[TiF(H2O)5]2+ in water, octahedral, spin multiplicity 2
functional: B3LYP-D4/C-PCM with no outer waters
largest harmonic vibrational wave number ν̃: 3818 cm-1

one iridium atom adsorbed on the bare (0001) face of β-phase Si3N4
functional: r2SCAN+rVV10
remark: the surface is metastable, as it has a lower form
d_min(adatom–N) at the lowest-energy adsorption site: 2.00 Å
vertical distance above the outermost atom of the clean surface, at the minimum-energy site: 0.23 Å
q_Bader at the most stable adsorption site: 0.06 e
magnitude of the Hirshfeld atomic spin population N↑ − N↓ of the adatom at the minimum-energy site: 0.75 μB

clean wurtzite ZnO(10-10), C atom (in C2H6N; bonded to 3 H and N; one of 4 alike) of the adsorbed product of the step Hf(NMe2)3* → Hf(NMe2)2* + NMe2* (earlier: Hf(NMe2)4 dissociates at its bond to NMe2), adsorption density 0.75 nm⁻²
functional: HSE06 ΔSCF on r2SCAN+rVV10 geometries
remark: its lab check passed, but had no case like this; the product may have lower forms
BE(C 1s) relative to E_vac of the surface prior to adsorption (single-line experimental calibration): 290.70 eV

Pt in No. 225, shear plane (001), shear direction [110], remaining stresses zero
functional: r2SCAN
remark: a lower, probably false magnetic state was set aside; sensitive to the electronic smearing
Cauchy shear stress τ under 1.4% shear deformation: 0.70 GPa
Cauchy shear stress τ under 3.5% shear deformation: 1.71 GPa

conversion of [MoO2(O2)2]²⁻ and H2O2 to [MoO(O2)3]²⁻ and H2O in the aqueous phase, ligand, in any protonation state: peroxide
functional: ωB97M-V/SMD//B3LYP-D4 with 12 explicit outer waters plus a DLPNO-CCSD(T) correction found without them
remark: not checked against measurements, and ωB97M-V/SMD's mean absolute error on binding constants is 1.8 log units
decimal logarithm of the equilibrium constant K at 25 °C: 3.1

amorphous InGaZnO4 quenched at 3 K/ps, Ga atom (neighbours O at 1.87, 1.89 and 1.91 Å; H at 1.56 Å; nearest metal In at 2.91 Å; 1.53 Å from the defect) at an O vacancy holding one H (charge +1; as H on metal; the missing O was bonded to 1 Ga and 2 Zn; nearest metals Ga at 1.5 Å, Zn at 2.0 Å, Zn at 2.6 Å, Ga at 2.9 Å and Ga at 2.9 Å)
functional: HSE06 on r2SCAN geometries
remark: such values missed their lab check; a learned potential made the glass; includes a lasting rearrangement of the glass; the sign means little, as η is near 1
gallium-71 quadrupolar coupling C_Q: 21.9 MHz
EFG asymmetry parameter η: 0.90

dangling bond on a Si atom back-bonded to three Si, near the interface between SiO2 and Si-strained Si0.75Ge0.25(001), 0.8 Å into the Si0.75Ge0.25 from interface 2, total charge 0, reaction: Si• + HCl → Si-Cl + H
functional: r2SCAN+rVV10
remark: one path at one site in one model; the released atom ends up bonded, not free; not checked against measurements
forward reaction barrier: 0.37 eV
Ea,rev: 1.18 eV
reaction energy: -0.81 eV

the gas-phase ligand exchange HfCl4 + SiH2Cl2 → HfHCl3 + SiHCl3
functional: CCSD(T)//ωB97X-D3(BJ)
remark: not checked against measurements; a lower saddle may exist; its basis overbinds saddles with such heavy atoms, so the barrier is probably too low
H(TS) − ΣH(isolated starting reactants) at 298 K for step 1 of 2 on the singlet path: 100.3 kJ mol⁻¹

hydrogen-terminated germanium (110) with one Ge-H bond per top-layer atom, etch step (*Ge)(*GeH)2GeH + HBr(g) → (*Ge)(*GeH)2GeBr + H2(g) (HBr replacing H), 1.36 nm² supercell
functional: transition-state theory on HSE06-D3(BJ)//r2SCAN+rVV10 with a ωB97M-V cluster correction
remark: r2SCAN+rVV10 missed its lab check on barriers
log₁₀ of the barrier-crossing rate (s⁻¹ per free site) from the gas phase at 25 °C and 1 Torr: -16.7
log₁₀ of the barrier-crossing rate (s⁻¹ per free site) from the gas phase at 250 °C and 1 Torr: -8.1
log₁₀ of the barrier-crossing rate (s⁻¹ per free site) from the gas phase at 600 °C and 1 Torr: -3.3
log₁₀ of the surface reaction rate constant k (s⁻¹) from the adsorbed state at 25 °C: -9.5

Si/Ti-terminated (131) surface of C54-type TiSi2 with an adsorbed CH3 layer (lattice constants a < b < c), 1.11 nm² surface supercell
functional: RPBE//rev-vdW-DF2
remark: not checked against measurements; the surface itself rearranges; at best metastable in rev-vdW-DF2
coverage-averaged adsorption energy at 11.8/nm², per adsorbate, negative when stable: -0.94 eV

TiC(100) (bare) versus OH-terminated a-SiO2 at 4.1 per nm², initial uptake of HfCl4 after the inhibitor (dimethylamino)trimethylsilane (100 Pa; a layer with a one-molecule gap in each cell wherever it stays), partial pressure of the precursor: 10 Pa
functional: transition-state theory on optB88-vdW//r2SCAN+rVV10 (no better than guessing on published processes)
remark: r2SCAN+rVV10 missed its lab check on sticking probabilities; first steps on ideal surfaces, not a film's selectivity; one patch of a glass that a learned potential made; the slab has a lower form; this approach missed its lab check on selectivity; uptake on SiO2 may be too high; uptake on TiC(100) may be too high
log₁₀ of the uptake-rate ratio of TiC(100) to SiO2 at 150 °C: 0.4
log₁₀ of the uptake-rate ratio of TiC(100) to SiO2 at 250 °C: 1

missing O atom near the interface of Al2O3 on In0.5Ga0.5As(001) terminated by cations, 0.8 Å into the amorphous Al2O3 from interface 2, the lower cation-terminated (001) face of In0.5Ga0.5As against Al2O3, at a site bonded to 1 Al + 1 Ga + 1 In
functional: HISS
remark: one site in one model; includes a wider rearrangement of the stack; the same calculation in HSE06 missed its lab check
effective U for charge state 0: 1.22 eV
effective U for charge state -1: 0.04 eV